Simulation summary

Formula & Symmetry & System & Functional & Remark & Result \\
\hline
Co1 P1 S1 (010) & #14 & 10.7 Å film & DFT-LDA & - & surface energy 1.90 J/m² \\
Co1 Ni12 Rh3 & #123 & Pt_Ni (site 2 of 5), 8.33% Pt & r2SCAN meta-GGA & - & lattice constant a 3.646 Å; lattice constant c 14.04 Å; ⟨d⟩ from the doped site to its 12 NNs 2.598 Å; lattice volume change on a per-atom basis 3.077 % \\
YNiSiN & P4/nmm & (100) surface, 7.2 Å film & mBEEF & - & vacuum work function 3.64 eV \\
HfZrCoSi2 & C2/m & (010) surface, 3.8 Å film & PET-OMat-S (machine-learned potential) & - & surface energy 2.24 J/m² \\
Nb3W4Mo4 & - & (100) film, about 14 Å thick (on the ordered crystal's own axes), with Al for the outermost W & PBEsol+DMFT & - & largest long-lived d-shell local moment in the paramagnetic state 0.082 μ_B; maximum equal-time d-shell moment 1.774 μ_B; quasiparticle mass enhancement factor m*/mb 1.068 \\
Ag1 Cu1 Sc4 (110) & #123 & 4.6 Å film & r2SCAN meta-GGA & - & avg. NN distance rNN 2.682 Å; geometric slab thickness excluding atomic radii 2.320 Å; smallest interatomic separation 2.568 Å \\
La1 P1 Te1 (010) & #62 & 6.0 Å film & r2SCAN+D4 & - & theoretical VBM–CBM gap 0.00 eV \\
F6 Li2 V1 & #136 & neutral Li_i, 36-atom cell & DFT (PBEsol) & - & net spin magnetization integrated over the cell 5 μ_B; highest spin magnetic moment among all atomic sites 1.010 μ_B \\
Ta2WRu & Fm-3m & neutral Ru-on-W antisite, 32-atom cell, from the pure elements & WC & doubtful: it includes the strain energy of another functional's geometry & formation energy -0.24 eV \\
B1 Ca1 Co2 P1 (100) & #107 & 3.6 Å film & DFT-LDA & doubtful: it includes the strain energy of another functional's geometry & surface energy 2.27 J/m² \\
Ru1 Se2 & #12 & 2D sheet, 1 layer & r2SCAN+D3(BJ) & - & formation energy from the elements -0.30 eV per atom \\
Au3 Cu2 In1 & #65 & - & DFT (PBEsol) & - & formation energy from the elements -0.08 eV per atom \\
BaZnSn & P63/mmc & (11-20) surface, 4.6 Å film & GAM & - & electron affinity 2.67 eV \\
Co2 Mn1 & #63 & - & HSE06 hybrid DFT & - & theoretical VBM–CBM gap 0.00 eV \\
RhPd7 & Fm-3m & Cu substituting for Rh, 1 in 4 & DFT (PBEsol) & - & DOS near EF (about ±0.4 eV) 1.653 states/eV per atom; spin polarization around the Fermi energy -3.57 % \\
ordered Si0.5Ge0.125Sn0.375 & #35 & neutral v_Si (next to 1 Ge, 2 Si and 1 Sn), 32-atom cell, from the pure elements & mBEEF & doubtful: it includes the strain energy of another functional's geometry & formation energy 1.68 eV \\